Simulation summary

| formula | symmetry | case | functional | remark | result |
|---|---|---|---|---|---|
| K2NaAlF6 | Fm-3m | +1% biaxial strain in the (110) plane | HSE06@PBE | - | calculated direct gap E_g,dir 9.313 eV |
| Ga2ScInN4 | P2/m | - | DFT-PBEsol | doubtful | hole effective mass (harmonic mean over directions) 0.603 m0 |